Task: estimate the one-shot HSE06 on r2SCAN+rVV10 orbitals and geometries result for an isolated slab with 5 metal-atom layers built from bulk P42/nmc Hf0.5Zr0.5O2 in the (101) orientation (cations ordered in alternating Hf and Zr planes, 3 NH3 added to each face of the 45 Å² surface cell, Miller indices for a 3.6 × 3.6 × 5.2 Å cell) (remark: not checked against measurements; it may have no barrier to the lower form; some molecules are loosely bound and turn easily; sensitive to the arrangement of H; only metastable; the k-mesh can miss a band edge).
Answer: ionisation energy I measured to the upper of the slab's two vacuum levels 5.62 eV, ionisation potential referenced to the lower of the two faces' vacuum levels 5.25 eV, EA (higher-vacuum-level surface) 1.04 eV, electron affinity relative to the lower of the film's two vacuum levels 0.68 eV and calculated band-gap energy (counting any surface states) 4.58 eV